Within HSE, BCN (P3m1) is found to have a calculated VBM–CBM gap of 4.47 eV.
BaW3O9 (P6/mmm) was studied in r²SCAN, where its average volume per atom equals 14.1 A^3/atom.